Calculated properties

[PBEsol+SOC] KBaVF₆ in P3m1, neutral Cuᵢ center, 27-atom supercell: total spin magnetic moment of the cell = 7 μ_B, largest local magnetic moment (spin contribution) = 2.242 μ_B, max. abs. orbital moment on a single atom = 0.040 μ_B
[r2SCAN meta-GGA] Sc₃Cu₂Zn in P4/mmm, Sn_Zn center, substituted fraction x = 1/4: cell parameter a = 3.291 angstrom, c = 9.919 angstrom, average distance from the impurity site to the 8 nearest atoms = 2.978 angstrom, ΔV_atom/V_atom = 2.004 %
[MS-PBEl] Ni3ZnN in Pm-3m, B substituting for N, 1 in 8: density of electronic states g(E) within roughly 0.4 eV on either side of the Fermi level = 0.681 states/eV per atom
[r2SCAN+D3(BJ)] (110) CaSc₄Ga₅ surface in P4/mmm, 9.5 Å thin film: work function Φ = 3.61 eV
[DFT (PBEsol)] Cs₂NbCl₄I₂ in I4/mmm: B_0 = 11 GPa
[DFT (PBEsol)] (001) IrAl₃ surface in Cmcm, 8.4 Å thin film: work function Φ = 4.24 eV
[r2SCAN meta-GGA] ZrTa5C6 in Cmmm, (010) surface, 20.1 Å film: work function Φ = 3.57 eV
[r2SCAN+SOC] (11-20) Nb₄B₂SnAs surface in P-6m2, 8.3 Å thin film (remark: doubtful: it includes the strain energy of another functional's geometry): E_surf = 2.52 J/m^2